AuIrLa2Si2 (Imm2)
functional: DFT-PBEsol
longest Au bond length in the first coordination shell: 2.501 Å

Sn8AuPd (C222), (001)-plane biaxial strain: +0.75%
functional: DFT-PBE
longest Au bond length in the first coordination shell: 2.946 Å
strain along the (001) plane normal: -0.714 %